DFT results

Formula  Symmetry  Case  Theory  Fraction of the ballistic conductance carried by layer 7 from the top [%]
molybdenum  Im-3m, No. 229  freestanding 2.9 nm thick membrane with (110) surface orientation, made, 13 atomic layers, 300 K, current along [1-1-1], by projection on atomic spheres  r2SCAN meta-GGA  7.0